We ran GAM on TeO2 (space group P42/mbc) and found that its median energy of the optical transitions is 6.234 eV.

When BaGe3Te4 (space group Pm) is calculated with G0W0+BSE, the median energy of the optical transitions is 2.693 eV.

When Ga2Al3P5 (space group Cm) (-1.5% axial strain in the [100] direction) is calculated with GGA-PBEsol, the median energy of the optical transitions is 4.558 eV, the energy relative to the unstrained cell is 2.153 meV/atom and the uniaxial stress, positive in tension is -2.199 GPa.

When SrZnF4 (space group I41/a) (+1.5% biaxial strain in the (100) plane) is calculated with r²SCAN, the median energy of the optical transitions is 14.21 eV, the energy relative to the unstrained cell is 1.023 meV/atom and the mean in-plane stress, positive in tension is 1.150 GPa.

We ran GGA-PBEsol on AlSe (space group Pnnm) and found that its median energy of the optical transitions is 4.684 eV.

When CuScS2 (space group P-4m2) is calculated with r²SCAN, the median energy of the optical transitions is 4.239 eV.

We ran r²SCAN on In4Al2Sb3As3 (space group P-4m2) (+2.4% biaxial strain parallel to (001)) and found that its median energy of the optical transitions is 3.521 eV, its energy relative to the unstrained cell is 8.061 meV/atom and its mean in-plane stress, positive in tension is 1.769 GPa.

We ran r²SCAN on Ca2Si3O8 (space group C2/m) and found that its median energy of the optical transitions is 13.18 eV.

We ran GGA-PBEsol on Zn2LuSbO6 (space group C2/m) and found that its median energy of the optical transitions is 8.161 eV.

We ran rev-vdW-DF2 on CoCl3 (space group R-3) and found that its median energy of the optical transitions is 3.044 eV and its energy relative to the C2/m structure is 0.00 meV/atom.

We ran BEEF-vdW on Ti3Si4C7 (space group R3m) and found that its median energy of the optical transitions is 3.759 eV.

We ran v2-sregTM on perovskite YScO3 (+1.5% axial strain in the [100] direction) and found that its median energy of the optical transitions is 8.267 eV.